1. SbInS3 (#11): DFT (PBEsol) average distance between Sb and its 6 nearest neighbours 2.740 Å
2. Bi3SbSe2Te4 (#6): r²SCAN+D3(BJ) average distance between Sb and its 6 nearest neighbours 3.021 Å, average distance between Bi and its 6 nearest neighbours 3.060 Å